First-principles data

compound & symmetry & system & theory & remark & Ni-rich equilibrium activation enthalpy of diffusion via V_Ni, with its most stable site as the zero of energy [eV] & Si-rich equilibrium activation enthalpy of diffusion via V_Ni, with its most stable site as the zero of energy [eV] \\
\hline
cubic Ni$_{3}$Si (trinickel silicide) & Pm$\bar{3}$m & Au in solid solution, chemical potentials bounded by the elemental phases or spontaneous vacancy formation, competing compounds not considered & RPBE on r²SCAN geometries & the same calculation in r2SCAN missed its lab check; this route is in doubt & 2.41 & 1.63 \\
orthorhombic Ni$_{2}$Si (dinickel silicide) & Pnma & Al in solid solution, chemical potentials bounded by the elemental phases or spontaneous vacancy formation, competing compounds not considered & RPBE on r²SCAN geometries & the same calculation in r2SCAN missed its lab check & 4.58 & 1.50 \\
NiSi2 & Fm-3m & dissolved Cr, rich limits set by the pure elements or spontaneous vacancies, ignoring other compounds & PBEsol on r²SCAN geometries & the same calculation in r2SCAN missed its lab check & 6.95 & 4.78 \\